DFT results

* SrMg2Ag4 in I4/mmm: DFT-r2SCAN bulk resistivity at room temperature 10.9 uOhm cm
* Cs3Au2Br in Immm, at 2 GPa: vdW-DF3-opt2 lowest q = 0 optical phonon frequency ν_opt (minus sign if imaginary) 15.36 cm^-1
* Ti2NbSi2 in P4/mbm, -3% uniaxial strain along [110]: PET-OMat-S (machine-learned potential) E_strain 11.95 meV/atom, uniaxial stress σ (positive in tension) -7.973 GPa
* YLu2F3Br6 in C2/m: DFT (LDA) (remark: doubtful: it includes the strain energy of another functional's geometry) enthalpy of mixing ΔH_mix from the Immm end members YFBr2 and LuFBr2 -0.012 meV/atom
* MgHg2Zn2Te5 in R3m: DFT-PBEsol isotropic shear modulus μ (Hill approximation) 15.90 GPa, E_VRH 42.46 GPa, C11 67.24 GPa, C12 30.92 GPa, C13 28.63 GPa
* YAlF6 in Fm-3m, +3% biaxial strain in the (001) plane, other dimensions held: BLYP static dielectric constant 6.4
* CuHgAs in P63mc: DFT-HSE06 (remark: doubtful: it relaxed to a cell whose proportions differ from the given one's by over 8%) formation energy from the elements 0.08 eV per atom
* NbAsS in Immm, +3% uniaxial strain along [001]: rev-vdW-DF2 computed band gap 0.00 eV